DFT results

1. LiMnAs (space group No. 129), neutral vacant As site, 24-atom cell: RPBE (remark: not the ground state) average DOS within approximately ±0.4 eV of the Fermi level 0.636 states/eV per atom, electron spin polarization in an energy window around EF -22.85 %, total spin moment ms of the cell 18.14 μ_B, largest single-site spin moment (m_max) 2.634 μ_B